{"formula": "TaAl7", "sg": "Fm-3m", "case": "Pb_Al defect (next to 10 Al and 2 Ta), 1 in 56", "xc": "r2SCAN meta-GGA", "lattice constant a [Å]": 8.035, "mean distance from the doped site to its 12 nearest neighbours [Å]": 2.950, "change in volume per atom [%]": 1.321}
{"formula": "MoSi2C3", "sg": "P63mc", "case": "N substituting for C (next to 3 Mo and 1 Si), 1 in 24", "xc": "r2SCAN meta-GGA", "lattice constant a [Å]": 3.090, "lattice constant c [Å]": 16.16, "mean distance from the doped site to its 4 nearest neighbours [Å]": 1.981, "change in volume per atom [%]": -0.393}
{"formula": "La3Rh2NiSn3", "sg": "P-62m", "xc": "r2SCAN meta-GGA", "lattice constant a [Å]": 7.550, "lattice constant c [Å]": 4.128, "density [g/cm³]": 8.454, "mean distance to the nearest neighbour [Å]": 2.894, "shortest distance between two atoms [Å]": 2.747}
{"formula": "Hf5VRu4", "sg": "P4/mmm", "xc": "r2SCAN meta-GGA", "remark": "not the ground state; doubtful", "lattice constant a [Å]": 3.222, "lattice constant c [Å]": 16.39, "density [g/cm³]": 13.16, "mean distance to the nearest neighbour [Å]": 2.796, "shortest distance between two atoms [Å]": 2.780}
{"formula": "Ga2Al4N3As3", "sg": "P3m1", "xc": "r2SCAN meta-GGA", "lattice constant a [Å]": 3.561, "lattice constant c [Å]": 17.71}
{"formula": "Cd3O2S", "sg": "Cc", "case": "As_S defect, 1 in 6", "xc": "HSE06 hybrid DFT", "lattice constant a [Å]": 6.534, "lattice constant b [Å]": 11.45, "lattice constant c [Å]": 6.407, "mean distance from the doped site to its 4 nearest neighbours [Å]": 2.617, "change in volume per atom [%]": 0.594}
{"formula": "PdZn5", "sg": "P-62m", "xc": "r2SCAN meta-GGA", "lattice constant a [Å]": 4.737, "lattice constant c [Å]": 4.298, "density [g/cm³]": 8.616, "mean distance to the nearest neighbour [Å]": 2.666, "shortest distance between two atoms [Å]": 2.665}
{"formula": "LaAu4Ag2", "sg": "I4/mmm", "case": "Pb_Ag defect, 12.5% Pb", "xc": "r2SCAN meta-GGA", "lattice constant a [Å]": 7.253, "lattice constant c [Å]": 5.465, "mean distance from the doped site to its 10 nearest neighbours [Å]": 2.976, "change in volume per atom [%]": 1.566}